DFT results

HSE06 predicts that B₄Sb₃As (space group P-43m, no. 215) (remark: doubtful: it includes the strain energy of another functional's geometry) has an alloy formation enthalpy from the F-43m parent compounds BAs and BSb of 47.12 meV per atom.